Calculated properties

## InGaZnO$_4$ with an amorphous structure, O atom (bonded to 2 In and 1 Ga; 3.77 Å from the defect) at an O vacancy holding one H (charge -1; as H on metal; the missing O was bonded to 2 Ga and 1 Zn; nearest metals Zn at 1.6 Å, Ga at 1.8 Å, Ga at 1.9 Å, Zn at 3.2 Å and In at 3.3 Å)
HSE06 on r²SCAN geometries results
remark: such values missed their lab check; a learned potential made the glass; it may ionize in a larger cell; metals trap two of the electrons, and in HSE06 such forms are almost never as stable as charge +1
¹⁷O quadrupolar coupling constant C_Q: 5.37 MHz